formula, space group, method, result
Rb₂SeO₃, "P321, no. 150", HSE06, calculated lowest direct bandgap 5.88 eV; calculated energy gap including spin-orbit interaction 5.66 eV
titanium manganese ruthenium antimonide TiMnRuSb, "F4̄3m, no. 216", HSE06, calculated lowest direct bandgap 1.98 eV; calculated energy gap including spin-orbit interaction 1.15 eV; calculated direct band gap with SOC 1.94 eV
barium vanadium fluoride BaVF₆, "P1̄, no. 2", GW (G0W0@r2SCAN), calculated lowest direct bandgap 3.91 eV; calculated energy gap including spin-orbit interaction 3.84 eV; VBM splitting between the two spin channels 3.32 eV; energy separation between the spin-up and spin-down conduction band minima 0.62 eV; QP renormalization factor Z_VBM 0.73; Z_CBM 0.72
sodium magnesium fluoride Na₄MgF₆, "R3̄c, no. 167", r2SCAN, calculated lowest direct bandgap 7.27 eV
thallium actinium oxide TlAcO₃, "P2₁/m, no. 11", HSE06, calculated lowest direct bandgap 2.74 eV; calculated energy gap including spin-orbit interaction 2.39 eV; calculated direct band gap with SOC 2.73 eV
C₆H₅BrN₂O, "P2₁/c, no. 14", r2SCAN+rVV10, calculated lowest direct bandgap 3.48 eV
BaAs₂Te₂Se₆, "P1̄, no. 2", HSE06, calculated lowest direct bandgap 1.35 eV; calculated energy gap including spin-orbit interaction 1.07 eV; calculated direct band gap with SOC 1.33 eV
RbMgBO₃, "P2₁3, no. 198", HSE06, calculated lowest direct bandgap 6.34 eV; calculated energy gap including spin-orbit interaction 6.19 eV